Q: What does DFT-PBEsol give for the (110) face of tetragonal MoRhPt (space group I4mm) (thickness t = 3.9 Å)?
A: The surface energy σ is 2.82 J m⁻².

Task: estimate the DFT-HSE06 result for a sheet of orthorhombic InPbClI₂ (space group Cmcm) (2-layer stack).
Answer: calculated direct band gap 3.132 eV

Q: What does DFT-PBEsol give for As substituting for Se (site 1 of 2) in FrCrSe2 (space group R3m) (1 in 14)?
A: The cell spin magnetic moment is 20 μB and the largest single-site spin moment (m_max) is 3.006 μB.

Task: estimate the PET-OMat-S (machine-learned potential) result for a bismuth dopant on a sulfur site (site 1 of 2) in monoclinic SrCa₅S₆ (space group C2/m) (site fraction 1/18).
Answer: substitution energy E_sub 4.57 eV

Task: estimate the r2SCAN+D3(BJ) result for a neutral niobium-on-tantalum antisite defect (14-fold site) in monoclinic Ta₂NbW₄ (space group Cm) (calculated in a cell of 28 atoms).
Answer: near-Fermi-level density of states (DOS, window half-width ≈ 0.4 eV) 0.625 states/eV per atom

Q: What does DFT-r2SCAN give for a lead dopant on a sodium site in tetragonal RbNaS (space group P4/nmm) (site fraction 1/8)?
A: The cell spin magnetic moment is 1 μB and the largest single-site spin moment (m_max) is 0.226 μB.

Q: What does HSEsol give for Pb substituting for Mg in BaMgCu2 (space group R-3m) (1 in 8)?
A: The near-Fermi-level density of states (DOS, window half-width ≈ 0.4 eV) is 0.451 states/eV per atom.

Q: What does DFT-r2SCAN give for the (112̄0) face of rhombohedral La₂BiTe (space group R3̄m) (thickness t = 6.9 Å)?
A: The mean nearest-neighbour (NN) spacing is 3.215 angstrom, the film thickness (nucleus to nucleus) is 4.967 angstrom and the minimum nearest-neighbour distance is 3.126 angstrom.

Task: estimate the DFT-PBEsol result for the neutral tellurium vacancy (next to 2 Sn, 1 Te and 1 Ti) in monoclinic TiSn₃S₄Te₄ (space group C2/m) (36-atom supercell, referenced to the pure elements).
Answer: E_form 0.60 eV

Task: estimate the SG4 result for monoclinic SnGe₃STe₃ (space group Pm).
Answer: shear modulus (VRH average) 29.11 GPa, Young's modulus E in the Hill approximation 71.80 GPa, Poisson's ratio (Voigt–Reuss–Hill average) 0.233, longitudinal acoustic velocity (polycrystalline average) 3.704 km s⁻¹, speed of sound (shear waves, polycrystal) 2.185 km s⁻¹ and ΘD (elastic) 244.7 K

Task: estimate the r2SCAN+D3(BJ)-ATM result for trigonal V₃Mo₅N₈ (space group P3̄m1).
Answer: near-Fermi-level density of states (DOS, window half-width ≈ 0.4 eV) 0.472 states/eV per atom

Task: estimate the DFT-r2SCAN result for Ti substituting for Ta (site 2 of 2) in HfTaNbC3 (space group P4mm) (1 in 8).
Answer: near-Fermi-level density of states (DOS, window half-width ≈ 0.4 eV) 0.284 states/eV per atom

Q: What does DFT-r2SCAN give for the (001) face of orthorhombic La₂Au (space group Pnma) (thickness t = 18.8 Å)?
A: The vacuum work function is 2.55 eV.

Task: estimate the DFT-r2SCAN result for hexagonal Sc₃RhIn₃Sn₂ (space group P6̄2m).
Answer: calculated bandgap 0.00 eV

Task: estimate the MACE-MPA-0 (machine-learned potential) result for monoclinic Mg₂Zn₂Se₃Te (space group Cm).
Answer: E_form -0.90 eV/atom

Task: estimate the DFT-HSE06 result for the (010) face of monoclinic Mn₂TiS₄ (space group C2/m) (thickness t = 8.2 Å).
Answer: near-Fermi-level density of states (DOS, window half-width ≈ 0.2 eV) 0.148 states/eV per atom, degree of spin polarisation around EF 98.70 % and largest single-site spin moment (m_max) 4.112 μB

Q: What does MACE-MPA-0 (machine-learned potential) give for monoclinic CaMg₃Mo₄O₁₆ (space group C2)?
A: The highest Γ-point phonon frequency of the simulation cell is 836.6 1/cm and the mixing energy relative to MgMoO₄ and CaMoO₄ in the P2/c structure is 16.89 meV per atom.

Q: What does rev-vdW-DF2 give for a (11-20) film of PbSnTe₂ (thickness ≈ 9 Å, indexed as {110} in the underlying cubic cell, Se substituted for the outermost Te)?
A: The calculated direct band gap is 0.782 eV.

Task: estimate the MACE-MPA-0 (machine-learned potential) result for Hf substituting for Ta in TaO2F (space group Imma) (1 in 8).
Answer: substitution energy E_sub -0.53 eV

Q: What does DFT-r2SCAN give for the (010) face of orthorhombic In₂S₃ (space group Fddd) (thickness t = 10.7 Å)?
A: The surface energy σ is 0.34 J m⁻².

Task: estimate the DFT-r2SCAN result for trigonal V₁₀Si₆C (space group P3̄1m).
Answer: lattice parameter along the a axis 7.099 angstrom and c-axis length 4.793 angstrom

Q: What does HSE12s give for the (110) surface of CoPtCuAl5 (space group P4mm) (6.0 Å film) (remark: doubtful)?
A: The vacuum work function is 4.64 eV.

Q: What does DFT-r2SCAN give for tetragonal Sr₅Bi₂O₂ (space group P4/mmm)?
A: The incompressibility is 46 GPa.

Task: estimate the DFT-PBEsol result for the neutral titanium vacancy (site 3 of 5) in trigonal Ti₅NbC₂N₄ (space group P3m1) (calculated in a cell of 48 atoms).
Answer: near-Fermi-level density of states (DOS, window half-width ≈ 0.4 eV) 0.326 states/eV per atom

Task: estimate the DFT-HSE06 result for tetragonal V₅RhPt₄ (space group P4/mmm) (remark: doubtful: it includes the strain energy of another functional's geometry).
Answer: E_form -0.63 eV/atom

Q: What does DFT-r2SCAN give for monoclinic PdCuAu₃ (space group Cm)?
A: The E_form is -0.08 eV/atom.

Q: What does r2SCAN+D3(BJ)-ATM give for a neutral nitrogen-on-silicon antisite defect in hexagonal Ti₅Si₃N (space group P6₃/mcm) (36-atom supercell, referenced to the pure elements)?
A: The E_form is 1.10 eV.

Q: What does DFT-PBEsol give for the (101̄0) face of rhombohedral Sc₂TeSe (space group R3̄m) (thickness t = 11.4 Å)?
A: The vacuum work function is 3.77 eV.

Task: estimate the DFT (LDA) result for orthorhombic CaPb₄S₅ (space group Immm).
Answer: minimum optical phonon frequency ω_min at the Γ point (imaginary modes negative) 44.88 1/cm

Task: estimate the DFT (LDA) result for the (101̄0) face of NiAs-type CoS (space group P6₃/mmc) (thickness t = 11.4 Å).
Answer: near-Fermi-level density of states (DOS, window half-width ≈ 0.2 eV) 0.904 states/eV per atom

Task: estimate the DFT-HSE06 result for a vanadium dopant on a platinum site in A15 Nb₃Pt (site fraction 1/8) (remark: doubtful: it includes the strain energy of another functional's geometry).
Answer: substitution energy E_sub 0.96 eV

Task: estimate the DFT-r2SCAN result for monoclinic Sc₆As₂SeS (space group Pm).
Answer: E_form -1.43 eV/atom